First-principles data

BeCN2, (100)-oriented film, film thickness ~9 Å, plane indexed on the ordered lattice, Ge replacing the outermost C atoms / r²SCAN / electron affinity (EA): 4.19 eV
Pt3SeS5, Sb substituting for Pt (next to 6 S) in a sheet, 1 in 9 / vdW-DF2 (remark: doubtful) / electron affinity (EA): 4.87 eV
Sn2O3 (tin oxide) (R-3), isolated sheet, 2-layer slab / rVV10 / electron affinity (EA): 2.91 eV
CsScS2 (cesium scandium sulfide) (P6_3/mmc), (11-20)-oriented surface, 7.7 Å thick film / r²SCAN+rVV10 / electron affinity (EA): 1.99 eV
Ba-Sr-Mg-Bi compound BaSrMg2Bi4 (I4mm), (100)-oriented surface, 4.6 Å thick film / r²SCAN / electron affinity (EA): 3.64 eV
MgCd2Hg2S5 (I-4m2), (100) surface, 4.1 Å film / LDA / electron affinity (EA): 3.86 eV
MgSnN2 (magnesium tin nitride), (100)-oriented film, ~9 Å thick ({10-10} of the parent hexagonal lattice), outermost Sn replaced by Pb / HSE / electron affinity (EA): 4.60 eV
Hf3S2Se2Te2 (C2), isolated sheet, 2-layer slab / mBEEF / electron affinity (EA): 5.16 eV